DFT results

crystal & symmetry & functional & calculated band gap [eV] \\
\hline
trigonal InSbNP & P3m1, #156 & PBE+D4 & 0.24 \\